DFT results

Compound  Symmetry  System  Functional  Remark  Result
Ti3Cu2Ga intermetallic  P4/mmm  (110) facet, film 7.9 angstroms in thickness  HSE12s  -  work function 3.95 eV
Ta2Au  Fmmm  (010) surface, 10.6 Å film  GGA-PBEsol  -  theoretical band gap 0.00 eV
zirconium zinc carbide (Zr2ZnC)  Cmcm  (001) facet, film 9.1 angstroms in thickness  AM05  doubtful: it includes the strain energy of another functional's geometry  surface energy 1.90 J/m²
Y6AsP4Bi  C2/m  -  PET-OMAD-S (machine-learned potential)  -  transverse speed of sound in a polycrystal 2.986 km/s; elastic Debye temperature 344.0 K
HfAu2Zn  Fm-3m  (110) surface, 6.9 Å film  LDA  -  surface energy 2.00 J/m²
YScGe2  Pmc21  -  optB86b-vdW  -  density of states within about 0.2 eV of the Fermi level 0.491 states/eV per atom
HfTa3V8 intermetallic  P3m1  substitutional Bi on the Ta site (next to 4 Ta and 12 V), 11.1% Bi-doped  HSE06  -  density of states within about 0.4 eV of the Fermi level 0.741 states/eV per atom
Ti4Ir3  -  (10-10) film, about 13 Å thick, with Hf for the outermost Ti  GGA-PBEsol  doubtful: the average over energy may be far from the value at the Fermi level itself, and can even change the other way  density of states within about 0.2 eV of the Fermi level 0.777 states/eV per atom